| Formula | Space group | Case | Method | Result |
|---|---|---|---|---|
| KFeMo2O8 | P-3m1 | (10-10) surface, 14.8 Å film | LDA+U | calculated electronic band gap 0.5 eV |
| Li2PdI6 | - | K_{Li} in a sheet, 1 of 8 replaced | r2SCAN | a-axis lattice constant 7.271 Å; vertical height h between the lowest and highest atoms 3.325 Å; mean dopant–neighbour distance over the 6 closest atoms 3.304 Å; areal strain based on area per atom 4.144 % |
| BaIrPdIn<sub>2</sub> | P4/nmm, no. 129 | (1 0 0) slab, 4.7 Å thick | HSEsol+SOC | E<sub>vac</sub> − E<sub>F</sub> 2.7 eV |
| ordered In<sub>0.2</sub>Al<sub>0.8</sub>P | I-4, no. 82 | (1 0 0) slab, 8.8 Å thick | HISS | E<sub>vac</sub> − E<sub>CBM</sub> 5.0 eV |
| ordered Hf<sub>0.8</sub>Zr<sub>0.2</sub>Se<sub>2</sub> | C2/m, no. 12 | 2D sheet, 2 layers thick | r2SCAN+D3(BJ) | E<sub>vac</sub> − E<sub>CBM</sub> 5.0 eV |
| C40 TiSi<sub>2</sub> | P6<sub>2</sub>22, no. 180 | (11-20) slab, 3.9 Å thick | PBEsol+DMFT | largest persistent d-electron local moment in the paramagnet 0.225 Bohr magnetons; maximum short-time (τ = 0) d-shell moment 1.661 Bohr magnetons; quasiparticle mass renormalization 1.172 |
| Ta<sub>2</sub>CoSi<sub>2</sub> | C2/m, no. 12 | (1 0 0) slab, 16.8 Å thick | HSE06 | E<sub>vac</sub> − E<sub>F</sub> 4.3 eV |
| Zr<sub>3</sub>Mn<sub>2</sub>Au | P4/mmm, no. 123 | - | HSE06 | average DOS within approximately ±0.2 eV of the Fermi level 0.414 states/eV per atom |
| ordered Mg<sub>0.5</sub>Cd<sub>0.25</sub>Zn<sub>0.25</sub>O | Cmmm, no. 65 | - | PBEsol | enthalpy of formation -2.0 eV per atom |
| Rb2CuVS4 | Fddd | (010) surface, 6.6 Å film | HSE12s | ionization potential 4.9 eV |
| Ti2Pt | - | (100) film, about 8 Å thick, with Rh for the outermost Pt | PBEsol | average DOS within approximately ±0.2 eV of the Fermi level 1.242 states/eV per atom |
| Rh<sub>2</sub>Co<sub>3</sub>Ni | P3m1, no. 156 | (11-20) slab, 5.1 Å thick | PBEsol | average DOS within approximately ±0.2 eV of the Fermi level 1.509 states/eV per atom; near-E<sub>F</sub> spin polarization -40.86 %; maximum atom-resolved spin moment 1.976 Bohr magnetons |
| Zr<sub>2</sub>Pd<sub>9</sub>Zn | P4/mmm, no. 123 | substitutional Li on the Pd site (site 4 of 4), 1 in every 36 substituted | PBEsol | average DOS within approximately ±0.4 eV of the Fermi level 0.463 states/eV per atom |
| ordered Cd<sub>0.5</sub>Hg<sub>0.25</sub>Zn<sub>0.25</sub>Se | Amm2, no. 38 | neutral vacancy on the Hg sublattice, supercell of 32 atoms | optB86b-vdW | maximum atom-resolved spin moment 0.000 Bohr magnetons |
| YSc<sub>2</sub>In<sub>3</sub>Se<sub>6</sub> | C2/m, no. 12 | substitutional Pb on the In site (site 1 of 2), 1 in every 9 substituted | HSE06 | calculated energy separation between the highest filled and lowest empty states 0.179 eV; total spin magnetic moment of the cell 1 Bohr magnetons; maximum atom-resolved spin moment 0.298 Bohr magnetons |
| Hf6Zn7 | R-3m | (10-11) surface, 8.8 Å film | r2SCAN | average DOS within approximately ±0.2 eV of the Fermi level 0.939 states/eV per atom |